| Crystal | Space group | Case | Method | Remark | Result |
|---|---|---|---|---|---|
| trigonal GeGaPSe | P3m1 | - | revPBE0 | - | theoretical E_g 1.90 eV |
| Kr | Fm-3m | - | HSE06+D3 | - | elastic constant C44 1.29 GPa; Voigt-Reuss-Hill Poisson ratio ν_VRH 0.272 |
| C6H5FN2 | P-1 | - | r²SCAN+D4 | doubtful | average electron effective mass 5.07 m_e |
| tetragonal Sr3Cu2Fe2O5S2 | I4/mmm | +1% biaxial strain in the (001) plane | r2SCAN | - | net spin moment 0.67 μB/atom |